Computed values

Formula	Symmetry	Case	Functional	Remark	Excess energy over the bulk crystal (0 K) [eV/atom]	Excess energy per nominal surface area (0 K) [J/m²]
Al3Cu2	P-3m1	freestanding (0001) thin film (t = 0.5 nm), slab of 5 atomic layers cleaved to leave Al 0.95 Å above the underlying Cu plane on each face	PBEsol on rescaled r2SCAN geometries	not checked against measurements	0.472	1.30
platinum dialuminide (PtAl2)	Fm-3m	freestanding (110) thin film (t = 1.46 nm), 7-atomic-layer-thick film	RPBE on rescaled r2SCAN geometries	not checked against measurements	0.182	1.21